Relaxed structures from a DFT study of interstitial O near the interface of amorphous Al2O3 on amorphous In3GaZn2O8

They can include metastable forms and reference structures, such as a clean host or a free molecule. Learned potentials proposed many of the starting structures, and made any amorphous part.

A periodic cell (Al52Ga10In30O159Zn20, charge +2), relaxed in r2SCAN:
271
Lattice="11 0 0 0 11 0 0 0 26.1985" pbc="T T T"
O 7.556 9.471 0.249
In 8.257 3.489 0.347
O 5.635 7.146 0.592
O 0.03 10.445 0.604
Zn 3.489 0.377 0.746
In 2.619 3.732 0.657
Zn 6.861 0.175 0.867
O 9.345 5.138 0.974
Ga 5.763 5.257 1.031
O 5.968 3.174 1.142
In 3.588 7.516 1.09
O 1.424 7.73 1.11
In 9.4 9.195 1.111
O 3.888 5.244 1.4
In 0.058 6.198 1.565
Zn 10.994 2.707 1.696
O 9.164 2.286 1.752
O 3.243 9.732 1.75
O 3.301 2.078 1.92
Zn 1.307 9.649 1.865
O 1.091 4.226 2.21
O 9.441 7.528 2.429
O 5.803 0.117 2.493
O 0.83 1.076 2.584
O 6.557 5.631 2.748
Zn 8.473 5.71 2.662
O 8.778 10.554 2.655
In 5.333 2.151 2.818
O 3.984 7.317 3.164
Ga 10.338 0.225 3.365
Zn 4.132 5.236 3.404
Ga 2.339 1.615 3.496
Zn 8.85 2.764 3.59
O 0.241 9.552 3.602
In 4.295 9.551 3.564
O 0.575 6.648 3.679
O 7.141 2.006 3.963
O 9.478 4.55 4.002
O 4.704 3.577 4.224
Ga 10.158 7.847 4.167
In 7.271 10.722 4.207
O 3.523 0.444 4.304
In 0.678 4.548 4.326
Zn 2.355 7.214 4.297
O 6.127 8.96 4.278
O 10.01 1.502 4.628
In 6.425 6.921 4.558
O 2.673 5.373 4.818
O 1.775 2.689 4.895
O 8.537 7.175 5.044
O 2.948 8.81 5.232
Zn 1.171 9.596 5.347
In 6.321 2.898 5.663
O 6.859 5.03 5.707
O 8.762 10.162 5.695
O 10.837 8.207 5.929
O 6.317 0.537 6.008
Zn 4.296 0.532 6.069
In 8.975 5.037 6.063
In 3.183 3.956 6.166
O 0.121 4.926 6.307
O 5.138 6.936 6.268
In 9.195 1.04 6.497
Zn 1.176 1.688 6.507
O 4.501 2.413 6.624
O 8.162 2.978 6.753
In 8.854 8.429 6.922
O 1.105 10.758 6.859
Zn 0.395 6.649 7.055
In 3.892 8.298 7.127
Zn 5.868 5.527 7.328
O 10.62 2.144 7.468
O 4.291 10.333 7.627
O 2.112 2.916 7.728
O 9.369 6.456 7.672
O 1.794 7.82 7.859
In 6.44 10.776 8.009
O 4.183 4.755 8.073
O 7.14 8.75 8.081
Ga 0.922 9.519 8.199
O 8.38 0.588 8.395
In 3.995 2.572 8.701
O 10.176 9.179 8.8
O 5.953 1.741 8.898
In 7.792 2.782 8.86
O 6.822 4.845 8.897
In 0.374 3.086 9.137
Zn 8.633 5.623 9.258
O 4.333 8.064 9.265
O 9.432 3.877 9.714
Zn 2.321 7.519 9.805
O 1.798 9.695 9.829
In 3.933 10.14 9.873
O 3.236 1.117 9.995
In 6.584 8.234 10.043
In 4.848 5.204 10.07
In 9.268 0.069 10.192
O 6.047 10.285 10.21
O 10.85 1.361 10.325
Ga 10.188 8.062 10.341
O 1.862 3.762 10.39
O 8.533 7.209 10.429
O 0.575 6.922 10.598
Zn 1.476 0.456 10.664
O 4.643 3.248 10.714
Zn 5.965 1.591 10.908
O 7.957 1.661 10.875
O 3.222 6.3 11.056
O 6.039 6.489 11.17
O 9.874 9.52 11.521
Ga 3.011 2.738 11.559
In 9.229 2.929 11.879
In 1.435 5.323 11.856
O 3.732 9.529 12.005
Zn 7.921 6.343 12.139
O 2.083 1.299 12.308
In 4.5 7.465 12.303
O 10.856 3.991 12.408
O 7.945 4.498 12.583
O 6.265 8.608 12.596
O 5.273 1.236 12.671
O 2.909 4.073 12.843
Zn 5.485 10.356 12.792
O 10.008 1.375 13.286
Ga 9.918 8.956 13.299
O 8.69 7.558 13.476
Ga 0.826 1.414 13.608
In 2.441 9.429 13.632
O 0.612 8.341 13.715
O 0.916 5.638 14.015
O 3.4 7.493 13.99
Al 10.957 4.198 14.145
Ga 5.868 2.048 14.191
O 5.671 3.89 14.226
Al 7.522 4.191 14.272
O 7.686 2.384 14.438
Zn 3.837 4.468 14.381
In 7.124 8.484 14.557
O 6.312 10.419 14.638
O 1.3 10.914 14.554
O 0.926 2.856 14.739
O 9.39 9.902 14.815
Al 0.736 7.065 14.947
O 9.431 4.469 15
In 9.122 1.052 15.207
O 7.271 5.675 15.34
O 3.059 9.357 15.692
O 10.19 7.221 15.847
Al 3.634 7.612 15.844
O 5.218 1.547 15.903
O 4.034 5.744 15.9
Al 8.959 5.932 15.945
O 5.613 7.655 15.911
O 1.91 6.867 16.217
Al 1.811 10.488 16.249
Al 6.109 0.034 16.261
O 2.988 3.501 16.279
Al 9.749 8.929 16.301
Al 5.758 5.822 16.377
Al 1.214 2.611 16.511
O 8.063 8.439 16.602
O 10.372 2.031 16.684
Al 2.356 5.169 16.683
O 7.788 0.368 16.77
O 2.049 1.103 16.858
O 0.279 9.68 16.914
Al 4.514 2.833 16.951
O 0.618 4.295 17.041
O 5.715 4.145 17.21
Al 9.754 3.544 17.398
O 5.483 9.821 17.376
O 8.868 5.124 17.521
Al 6.525 8.254 17.47
O 8.018 2.841 17.82
O 3.852 7.729 17.844
O 6.602 6.381 17.95
Al 7.244 4.413 18.102
O 2.58 10.211 18.201
Al 7.88 1.182 18.337
Al 4.086 9.38 18.344
O 4.176 1.983 18.442
O 2.527 5.276 18.439
Al 0.82 9.58 18.65
Al 2.507 1.085 18.694
O 1.397 2.543 18.761
Al 2.699 6.941 18.916
Al 1.09 4.334 19.065
O 1.293 7.948 19.136
O 6.443 0.571 19.193
O 10.16 3.466 19.199
O 6.819 8.531 19.23
O 10.127 9.062 19.249
O 9.3 0.841 19.345
O 0.774 0.187 19.506
Al 10.852 1.818 19.506
O 0.022 5.705 19.507
Al 7.188 6.8 19.664
O 7.476 4.699 19.864
Al 10.632 7.412 19.876
Al 5.025 1.504 19.954
Al 9.395 5.005 19.979
O 8.899 6.781 20.022
O 4.533 9.339 20.134
Al 6.369 9.966 20.305
Al 9.45 10.317 20.257
O 3.308 0.847 20.405
O 3.429 6.765 20.513
O 5.909 6.366 20.841
O 5.86 2.805 20.948
O 1.835 4.244 20.866
O 7.954 10.207 21.092
O 0.398 1.877 21.236
Al 6.086 4.617 21.284
Al 4.829 7.753 21.268
Al 0.948 0.145 21.391
O 5.512 0.323 21.418
O 2.057 9.738 21.43
Al 3.754 10.437 21.498
Al 2.95 5.436 21.553
O 0.113 7.389 21.611
O 9.73 4.663 21.71
O 10.412 10.326 21.704
O 6.195 8.741 21.96
Al 1.356 3.036 22.074
O 4.336 4.536 22.196
Al 6.421 1.647 22.26
Al 1.714 8.154 22.322
Al 0.102 5.717 22.513
O 8.112 2.13 22.636
O 3.638 8.279 22.551
O 1.881 6.301 22.668
Al 7.59 9.51 22.674
Al 8.66 3.84 22.847
O 7.131 4.766 22.795
O 2.724 2.362 23.022
O 1.023 0.304 23.25
O 0.657 4.047 23.294
Al 10.586 10.046 23.445
O 3.902 10.876 23.35
Al 4.103 3.35 23.503
O 9.05 8.917 23.521
O 7.039 0.024 23.609
O 5.552 2.324 23.688
Al 2.523 0.806 23.905
O 0.801 8.713 23.853
O 10.146 5.918 24.015
O 5.064 6.441 24.029
Al 8.38 1.276 24.227
Al 6.589 5.725 24.211
Al 4.231 7.926 24.159
Al 5.372 10.787 24.352
O 9.203 3.437 24.513
Al 9.351 7.405 24.48
O 9.876 0.386 24.571
Al 10.838 4.123 24.833
O 7.637 7.061 24.816
O 5.485 9.077 24.755
O 1.742 6.114 25.191
O 3.989 3.378 25.291
O 2.985 8.204 25.349
Al 1.177 7.9 25.445
O 2.12 0.719 25.593
Al 5.651 2.541 25.603
O 6.595 4.588 25.574
Al 0.312 0.816 25.686
O 7.418 1.726 25.663
O 5.105 0.731 25.846
Al 6.609 8.175 25.783
O 0.328 2.633 25.901
O 1.036 5.103 25.92
O 10.333 7.839 25.879

A periodic cell (Al52Ga10In30O159Zn20, charge +1, net moment 1 μB), relaxed in r2SCAN:
271
Lattice="11 0 0 0 11 0 0 0 26.1985" pbc="T T T"
O 0.839 4.842 0.03
O 0.301 10.069 0.209
O 7.508 9.433 0.282
In 8.224 3.527 0.368
O 5.414 7.043 0.413
Zn 3.602 0.277 0.743
Zn 6.884 0.222 0.767
In 2.443 3.667 0.848
Ga 5.66 5.207 1.021
O 9.03 5.249 1.032
In 3.402 7.4 1.127
In 9.392 9.19 1.082
O 6.013 3.201 1.161
O 1.272 7.777 1.16
In 10.846 6.235 1.294
O 3.789 5.163 1.464
Zn 10.992 2.123 1.631
O 9.14 2.25 1.684
O 3.27 9.617 1.718
O 3.337 1.91 1.903
Zn 1.329 9.741 1.988
O 5.857 0.084 2.411
O 9.372 7.529 2.392
O 1.211 3.364 2.562
O 8.863 10.546 2.599
O 0.841 0.621 2.687
O 6.417 5.687 2.744
In 5.307 2.09 2.784
Zn 8.357 5.698 2.787
O 3.906 7.243 3.177
Ga 2.258 1.643 3.459
Zn 8.864 2.687 3.511
Zn 4.134 5.185 3.462
O 0.516 6.392 3.518
In 4.212 9.474 3.581
O 0.221 9.313 3.664
Ga 10.279 10.953 3.711
O 7.137 1.966 3.933
O 9.403 4.475 4.022
Ga 10.18 7.661 4.093
In 7.235 10.681 4.087
O 4.676 3.496 4.21
O 3.563 0.419 4.262
In 0.609 4.359 4.332
Zn 2.251 7.071 4.257
O 6.075 8.95 4.279
O 10.031 1.507 4.65
In 6.356 6.907 4.585
O 2.598 5.253 4.845
O 1.776 2.512 5.038
O 8.506 7.094 4.981
O 2.887 8.683 5.206
Zn 1.133 9.424 5.422
O 8.941 10.126 5.438
In 6.297 2.9 5.611
O 6.819 4.992 5.676
O 10.841 7.975 5.883
Zn 4.354 0.504 6.01
O 6.496 0.524 6.018
In 8.923 4.994 6.06
In 3.114 3.847 6.218
O 0.075 4.755 6.349
O 5.09 6.875 6.258
In 8.985 1.015 6.408
Zn 1.165 1.528 6.594
O 4.528 2.354 6.638
O 8.136 2.976 6.755
In 8.904 8.381 6.817
O 1.029 10.632 6.883
Zn 0.38 6.5 7.103
In 3.86 8.247 7.092
Zn 5.834 5.458 7.325
O 10.518 2.081 7.489
O 4.325 10.285 7.546
O 9.35 6.398 7.652
O 2.087 2.783 7.808
O 1.764 7.74 7.864
O 7.172 8.721 7.9
In 6.438 10.745 8.016
O 4.147 4.68 8.081
Ga 0.908 9.445 8.26
O 8.394 0.54 8.364
In 4.014 2.519 8.722
O 10.152 9.117 8.784
O 5.984 1.706 8.933
In 7.796 2.781 8.866
O 6.826 4.819 8.91
In 0.411 3.136 9.158
O 4.392 7.997 9.18
Zn 8.637 5.59 9.269
O 9.463 3.848 9.714
Zn 2.266 7.494 9.811
In 6.573 8.111 9.826
O 1.845 9.607 9.843
In 3.995 10.039 9.862
O 3.363 1.001 9.976
O 10.994 1.196 9.963
In 4.785 5.214 10.053
O 6.125 10.153 10.147
In 9.291 0.07 10.174
O 1.88 3.818 10.419
O 8.494 7.201 10.398
Ga 10.145 8.046 10.351
Zn 1.601 0.447 10.614
O 0.506 6.881 10.593
O 4.631 3.254 10.726
Zn 5.958 1.606 10.916
O 8.004 1.667 10.867
O 3.199 6.346 11.06
O 6.002 6.507 11.123
O 9.88 9.531 11.508
Ga 3.021 2.844 11.625
In 1.419 5.365 11.881
In 9.132 2.987 11.981
O 3.764 9.538 12.004
O 2.064 1.377 12.248
Zn 7.838 6.47 12.161
In 4.508 7.473 12.322
O 10.842 3.975 12.406
O 7.905 4.603 12.589
O 5.321 1.232 12.671
O 6.265 8.553 12.702
Zn 5.535 10.339 12.807
O 2.926 4.166 12.886
O 10.038 1.373 13.243
Ga 9.945 9.002 13.304
O 8.729 7.605 13.489
Ga 0.851 1.465 13.598
O 0.647 8.411 13.714
In 2.486 9.476 13.651
O 0.864 5.71 13.975
O 3.406 7.532 14.014
Al 10.958 4.244 14.136
Ga 5.911 2.066 14.181
O 5.684 3.908 14.247
O 7.744 2.44 14.343
Al 7.511 4.261 14.28
Zn 3.852 4.509 14.44
In 7.156 8.535 14.596
O 6.389 10.503 14.642
O 1.37 10.992 14.56
O 0.953 2.917 14.717
O 9.439 9.957 14.822
Al 0.76 7.122 14.939
O 9.433 4.524 14.984
In 9.156 1.1 15.195
O 7.28 5.742 15.345
O 3.084 9.415 15.711
O 10.216 7.284 15.844
O 5.272 1.611 15.909
O 4.062 5.808 15.945
Al 8.982 5.997 15.93
Al 3.649 7.666 15.873
O 5.632 7.713 15.936
O 1.926 6.912 16.207
Al 6.165 0.099 16.268
O 3.026 3.575 16.296
Al 9.784 8.988 16.317
Al 1.847 10.562 16.283
Al 5.783 5.895 16.411
Al 1.247 2.688 16.488
O 10.406 2.106 16.65
O 8.091 8.498 16.613
Al 2.392 5.248 16.748
O 7.846 0.431 16.764
O 2.071 1.193 16.871
O 0.305 9.744 16.936
Al 4.557 2.893 16.962
O 0.67 4.358 17.042
O 5.753 4.21 17.22
O 5.508 9.885 17.344
Al 9.786 3.605 17.39
O 8.902 5.189 17.498
Al 6.539 8.326 17.477
O 8.056 2.905 17.776
O 3.87 7.806 17.867
O 6.639 6.445 17.969
Al 7.292 4.479 18.095
O 2.578 10.299 18.181
Al 7.912 1.259 18.329
Al 4.101 9.479 18.323
O 4.21 2.052 18.451
O 2.555 5.377 18.507
Al 2.539 1.177 18.726
Al 0.854 9.645 18.683
O 1.428 2.62 18.816
Al 2.793 7.038 19.036
O 6.47 0.652 19.147
Al 1.095 4.417 19.088
O 10.191 3.526 19.177
O 1.363 8.035 19.216
O 6.846 8.618 19.216
O 9.321 0.91 19.348
O 10.161 9.116 19.267
Al 10.876 1.888 19.533
O 0.02 5.791 19.451
O 0.783 0.253 19.55
Al 7.219 6.916 19.674
O 7.541 4.711 19.848
Al 10.665 7.471 19.922
Al 5.068 1.56 19.968
Al 9.428 5.066 19.979
O 4.533 9.576 20.042
O 8.916 6.841 20.057
Al 9.445 10.375 20.241
Al 6.321 10.03 20.27
O 3.325 0.956 20.428
O 3.503 6.849 20.646
O 1.754 4.347 20.925
O 6.027 6.405 20.875
O 5.937 2.852 20.951
O 7.938 10.227 21.053
Al 6.202 4.644 21.223
O 0.376 1.942 21.283
O 5.581 0.421 21.403
Al 3.763 10.476 21.443
Al 0.918 0.235 21.453
O 2.022 9.864 21.515
Al 2.896 5.515 21.597
O 0.122 7.464 21.649
O 9.848 4.644 21.659
O 10.372 10.433 21.727
Al 4.928 7.515 21.755
O 4.373 4.596 21.977
O 6.121 8.831 21.992
Al 1.3 3.125 22.117
Al 6.494 1.724 22.285
Al 1.683 8.202 22.374
Al 0.099 5.785 22.55
O 3.544 8.412 22.634
Al 7.529 9.598 22.635
O 8.154 2.291 22.713
O 7.171 4.83 22.805
O 1.881 6.332 22.797
O 2.736 2.421 22.957
Al 8.815 4.091 22.998
Al 4.141 3.434 23.255
O 3.972 10.945 23.27
O 0.988 0.465 23.418
O 0.633 4.067 23.416
Al 10.395 9.981 23.403
O 5.096 6.689 23.542
O 8.925 8.888 23.476
O 7.032 0.085 23.601
O 5.526 2.417 23.681
O 9.789 5.902 23.786
Al 2.641 0.879 23.854
O 0.711 8.84 23.873
Al 8.477 1.423 24.244
Al 6.452 5.75 24.15
Al 4.069 7.968 24.234
Al 5.379 10.801 24.326
Al 9.164 7.37 24.421
O 9.798 0.285 24.56
O 9.325 3.365 24.638
O 3.813 4.39 24.717
O 7.468 7.072 24.843
O 5.316 9.113 24.868
Al 0.051 3.787 25.03
Al 0.523 0.561 25.303
O 2.75 7.952 25.36
O 2.337 0.51 25.518
O 3.867 3.125 25.533
O 6.423 4.56 25.484
O 7.432 1.779 25.644
Al 5.699 2.582 25.568
Al 0.979 8.439 25.622
O 5.177 0.758 25.817
O 10.201 7.754 25.815
Al 6.489 8.186 25.832
O 0.461 2.253 25.888

A periodic cell (Al52Ga10In30O159Zn20, charge -1, net moment 1 μB), relaxed in r2SCAN:
271
Lattice="11 0 0 0 11 0 0 0 26.1985" pbc="T T T"
O 7.535 9.484 0.238
O 0.268 10.091 0.194
In 8.273 3.576 0.367
O 5.46 7.156 0.381
O 10.266 4.591 0.488
Zn 3.616 0.336 0.706
Zn 6.877 0.27 0.748
In 2.713 3.699 0.729
Ga 5.887 5.329 0.992
O 7.781 5.438 1.014
O 5.982 3.248 1.109
In 3.465 7.445 1.08
O 1.323 7.833 1.121
In 9.38 9.184 1.083
O 3.955 5.246 1.417
In 10.951 6.306 1.355
Zn 0.023 2.449 1.547
O 9.159 2.257 1.687
O 3.291 9.697 1.674
O 3.404 1.959 1.872
Zn 1.37 9.817 1.938
O 5.895 0.119 2.436
O 1.342 3.546 2.446
O 9.404 7.464 2.367
O 0.871 0.752 2.55
O 8.862 10.521 2.614
In 5.385 2.146 2.753
Zn 8.219 5.76 2.853
O 6.23 5.822 3.039
O 3.857 7.395 3.121
Ga 2.295 1.71 3.398
Zn 4.301 5.242 3.428
Ga 10.354 0.1 3.515
Zn 8.892 2.736 3.513
O 0.565 6.488 3.52
O 0.227 9.409 3.615
In 4.231 9.529 3.551
O 7.185 2.004 3.943
O 9.414 4.557 3.927
Ga 10.194 7.727 4.101
O 4.701 3.47 4.217
In 7.259 10.74 4.16
O 3.455 0.415 4.264
In 0.687 4.438 4.258
Zn 2.314 7.129 4.264
O 6.064 9.033 4.352
O 10.053 1.518 4.602
O 2.707 5.309 4.784
In 6.371 7.02 4.751
O 1.773 2.588 4.957
O 8.539 7.159 4.993
O 2.924 8.715 5.25
Zn 1.173 9.503 5.36
In 6.314 2.895 5.633
O 8.842 10.176 5.594
O 6.857 5.023 5.767
O 10.857 8.077 5.875
Zn 4.291 0.543 6
O 6.34 0.551 5.989
In 8.963 4.997 6.038
In 3.151 3.886 6.159
O 0.098 4.873 6.225
O 5.127 6.944 6.409
In 9.179 1.059 6.477
Zn 1.201 1.585 6.546
O 4.519 2.397 6.646
O 8.156 2.959 6.742
In 8.905 8.428 6.864
O 1.159 10.649 6.867
Zn 0.397 6.565 7.058
In 3.843 8.312 7.15
Zn 5.855 5.456 7.39
O 10.634 1.961 7.552
O 9.378 6.429 7.649
O 4.284 10.353 7.607
O 2.119 2.877 7.746
O 1.765 7.761 7.894
O 7.171 8.755 7.989
In 6.417 10.78 7.985
O 4.168 4.722 8.133
Ga 0.928 9.477 8.23
O 8.355 0.556 8.379
In 3.988 2.567 8.717
O 10.169 9.158 8.796
O 5.947 1.725 8.924
In 7.792 2.77 8.851
O 6.849 4.801 8.969
In 0.398 3.017 9.122
Zn 8.654 5.595 9.249
O 4.34 8.086 9.273
O 9.464 3.849 9.704
Zn 2.296 7.513 9.835
In 6.554 8.184 9.916
O 1.802 9.67 9.854
In 3.946 10.148 9.882
O 3.23 1.104 10.02
In 4.835 5.185 10.1
In 9.268 0.064 10.161
O 6.074 10.231 10.19
Ga 10.162 8.046 10.346
O 10.839 1.352 10.416
O 1.857 3.731 10.412
O 8.506 7.202 10.402
O 0.539 6.905 10.625
Zn 1.476 0.436 10.7
O 4.645 3.236 10.753
Zn 5.972 1.633 10.926
O 7.964 1.658 10.879
O 3.213 6.31 11.075
O 6.02 6.513 11.158
O 9.859 9.514 11.518
Ga 3.012 2.732 11.59
In 9.256 2.929 11.851
In 1.446 5.304 11.852
O 3.724 9.549 12.019
Zn 7.881 6.373 12.13
In 4.487 7.495 12.305
O 2.102 1.279 12.352
O 10.861 3.989 12.419
O 7.957 4.514 12.577
O 5.295 1.24 12.688
O 6.25 8.589 12.664
Zn 5.517 10.359 12.788
O 2.909 4.071 12.866
O 10.023 1.399 13.32
Ga 9.923 8.958 13.299
O 8.699 7.559 13.482
Ga 0.839 1.435 13.638
O 0.629 8.384 13.724
In 2.461 9.48 13.667
O 0.904 5.671 13.995
O 3.402 7.531 14.014
Al 10.967 4.22 14.145
Ga 5.879 2.055 14.206
O 5.673 3.901 14.232
Al 7.526 4.205 14.263
Zn 3.83 4.479 14.4
O 7.693 2.405 14.456
In 7.131 8.511 14.57
O 1.311 10.948 14.613
O 0.951 2.894 14.747
O 6.353 10.464 14.656
O 9.406 9.913 14.819
Al 0.757 7.089 14.938
O 9.445 4.493 15
In 9.137 1.076 15.222
O 7.274 5.689 15.336
O 3.064 9.383 15.733
O 10.207 7.245 15.837
O 5.232 1.57 15.929
O 4.04 5.764 15.923
Al 8.967 5.963 15.926
Al 3.633 7.63 15.868
O 5.616 7.664 15.923
O 1.916 6.886 16.217
Al 6.14 0.062 16.279
O 3.002 3.537 16.323
Al 9.763 8.946 16.306
Al 1.818 10.519 16.313
Al 5.766 5.837 16.384
Al 1.235 2.659 16.513
O 8.073 8.443 16.605
O 10.398 2.072 16.685
Al 2.374 5.215 16.748
O 7.825 0.381 16.782
O 2.039 1.152 16.904
Al 4.523 2.849 16.983
O 0.275 9.695 16.959
O 0.653 4.332 17.059
O 5.726 4.162 17.22
O 5.485 9.834 17.346
Al 9.776 3.584 17.391
O 8.883 5.16 17.5
Al 6.519 8.272 17.467
O 8.04 2.871 17.777
O 3.861 7.747 17.884
O 6.616 6.389 17.955
Al 7.271 4.442 18.088
O 2.555 10.246 18.194
Al 7.881 1.227 18.336
Al 4.079 9.424 18.326
O 4.168 2.009 18.471
O 2.55 5.337 18.509
Al 0.842 9.603 18.705
Al 2.499 1.132 18.751
O 1.414 2.603 18.841
O 6.434 0.616 19.141
Al 1.097 4.395 19.113
Al 2.79 6.982 19.071
O 10.163 3.502 19.183
O 1.36 7.99 19.23
O 6.817 8.556 19.208
O 9.3 0.885 19.344
O 10.157 9.084 19.296
O 0.004 5.762 19.44
O 0.764 0.24 19.537
Al 10.848 1.871 19.53
Al 7.189 6.852 19.669
O 7.526 4.674 19.843
Al 10.651 7.433 19.928
Al 5.02 1.497 19.981
Al 9.414 5.039 19.974
O 8.892 6.808 20.049
O 4.502 9.497 20.049
Al 9.427 10.354 20.242
Al 6.296 9.961 20.28
O 3.287 0.875 20.441
O 3.486 6.758 20.687
O 5.966 6.325 20.844
O 5.873 2.82 20.933
O 1.753 4.348 20.964
O 7.917 10.205 21.032
Al 6.189 4.581 21.235
O 0.35 1.938 21.282
Al 0.893 0.231 21.444
O 5.552 0.356 21.388
O 1.946 9.823 21.488
Al 3.711 10.371 21.476
O 0.113 7.417 21.645
O 9.846 4.641 21.656
Al 2.904 5.466 21.722
Al 4.918 7.496 21.723
O 10.339 10.447 21.724
O 6.162 8.771 21.937
Al 1.252 3.125 22.147
Al 6.492 1.655 22.247
O 4.324 4.535 22.266
Al 1.643 8.19 22.376
O 8.135 2.282 22.626
Al 0.1 5.771 22.58
O 3.559 8.489 22.551
Al 7.529 9.593 22.636
O 7.188 4.85 22.74
Al 8.782 4.04 22.936
O 1.885 6.363 22.856
O 2.661 2.384 22.967
O 3.917 10.934 23.28
O 0.939 0.415 23.408
O 0.617 4.104 23.433
Al 10.405 10.048 23.421
O 7.042 0.102 23.543
Al 4.081 3.288 23.482
O 5.06 6.755 23.503
O 8.943 8.924 23.483
O 5.508 2.242 23.638
O 9.825 5.922 23.822
Al 2.574 0.847 23.861
O 0.682 8.832 23.86
Al 6.426 5.78 24.065
Al 8.502 1.534 24.236
Al 4.097 8.101 24.179
Al 5.386 10.946 24.288
Al 9.178 7.394 24.416
O 9.289 3.328 24.538
O 9.777 0.344 24.57
O 7.454 7.109 24.74
O 5.372 9.21 24.779
Al 10.992 3.953 25.097
O 3.888 3.243 25.25
O 6.192 4.529 25.252
O 2.783 8.054 25.312
Al 0.47 0.636 25.351
O 2.284 0.528 25.529
Al 5.663 2.688 25.547
O 7.428 1.842 25.627
Al 0.99 8.477 25.603
O 5.189 0.799 25.831
O 0.464 2.345 25.82
O 10.201 7.753 25.836
Al 6.52 8.254 25.753
O 1.298 5.018 25.968
